Q: What does DFT-r2SCAN give for KNa2Ag3P2 in R-3m?
A: The average Bader charge of K is 0.78 e, the average Bader charge of Na is 0.84 e, the average Bader charge of Ag is -0.12 e and the average Bader charge of P is -1.05 e.

Task: estimate the r2SCAN shifted to the HSE06 gap result for cubic F7Li4Tl in No. 216.
Answer: photon energy at which the direct absorption coefficient reaches 10 μm⁻¹ 6.63 eV, direct absorption coefficient at 589 nm 0.00 per μm and theoretical maximum power conversion efficiency of a 0.5 μm thick solar cell from direct absorption 0.0 %

Q: What does DFT-r2SCAN give for Th3P4-type As4Pa3?
A: The D(EF) with spin-orbit interaction is 1.59 per eV per atom.

Q: What does DFT-r2SCAN give for Ba2ZnAl2 in Immm?
A: The atomic volume is 32.4 Å³ per atom.

Task: estimate the DFT-r2SCAN result for trigonal LaP3Y2 in No. 164.
Answer: EFG Vzz (La) -0.84 ×10²¹ V/m², lanthanum electric field gradient (EFG) asymmetry parameter 0.00, magnitude of the La quadrupole coupling constant 4.19 MHz, highest NQR transition frequency for La 0.898 MHz, EFG Vzz (Y) 0.10 ×10²¹ V/m² and yttrium electric field gradient (EFG) asymmetry parameter 0.00

Task: estimate the r2SCAN+U result for NiCo(PO4)2 in P21/m.
Answer: n(Ni 3d) per atom summed over filled states 8.0, nickel 3d band centre (filled states only, valence band top at zero) -3.24 eV, n(Co 3d) per atom summed over filled states 6.8, cobalt 3d band centre (filled states only, valence band top at zero) -4.71 eV, n(P 3p) per atom summed over filled states 1.0 and phosphorus 3p band centre (filled states only, valence band top at zero) -5.15 eV

Q: What does DFT-r2SCAN give for tetragonal FeLaSn in No. 129?
A: The mean Bader atomic volume of lanthanum is 25.9 Å³, the mean Bader atomic volume of iron is 16.6 Å³ and the mean Bader atomic volume of tin is 33.9 Å³.

Q: What does DFT-r2SCAN give for orthorhombic CrLaSi2 in No. 63?
A: The EFG Vzz (La) is -1.63 ×10²¹ V/m², the lanthanum electric field gradient (EFG) asymmetry parameter is 0.30, the magnitude of the La quadrupole coupling constant is 8.11 MHz, the highest NQR transition frequency for La is 1.72 MHz, the EFG Vzz (Cr) is 1.38 ×10²¹ V/m² and the chromium electric field gradient (EFG) asymmetry parameter is 0.16.

Q: What does DFT-r2SCAN give for monoclinic Ag2In3La2 in No. 12?
A: The n(La 5d) per atom summed over filled states is 2.2, the centroid of the occupied La 5d PDOS (EF = 0) is -1.73 eV, the n(La 4f) per atom summed over filled states is 0.1, the centroid of the occupied La 4f PDOS (EF = 0) is -1.37 eV, the n(Ag 4d) per atom summed over filled states is 9.7 and the centroid of the occupied Ag 4d PDOS (EF = 0) is -5.13 eV.

Q: What does r2SCAN+rVV10 give for Ce(IO3)4 in P42/n?
A: The EFG Vzz (Ce) is -4.15 ×10²¹ V/m², the cerium electric field gradient (EFG) asymmetry parameter is 0.00, the EFG Vzz (I) is -54.6 ×10²¹ V/m², the iodine electric field gradient (EFG) asymmetry parameter is 0.27, the magnitude of the I quadrupole coupling constant is 908 MHz and the highest NQR transition frequency for I is 269 MHz.

Q: What does r2SCAN+rVV10 give for hexagonal FeSb2Tm6 in No. 189?
A: The shear modulus is 41.5 GPa, the Young's modulus is 104 GPa, the Poisson's ratio is 0.25, the density ρ is 9.55 g/cm3, the bulk modulus is 68.2 GPa and the universal anisotropy factor AU is 0.36.

Q: What does DFT-r2SCAN give for TaRh4Pt7 in P-1?
A: The density of electronic states at εF is 1.23 per eV per atom.